Calculated properties

an isolated system of one neutral barium atom and one neutral thallium atom (lowest electronic state found, relative to the separate atoms) was studied in scalar-relativistic Hartree-Fock (remark: not checked against measurements; lacks spin-orbit coupling, which matters here), where its interaction energy (2 Å apart) equals 11.10 eV, its interaction energy (2.2 Å apart) equals 5.804 eV, its interaction energy (2.4 Å apart) equals 2.863 eV, its interaction energy (2.6 Å apart) equals 1.237 eV and its interaction energy (2.8 Å apart) equals 0.377 eV. the gas-phase reaction La(SiH3)Cl2 → LaCl2 + SiH3 was studied in r2SCAN-D4//PBE0-D3(BJ) (remark: not checked against measurements), where its bond dissociation enthalpy at 298 K equals 217.2 kJ/mol.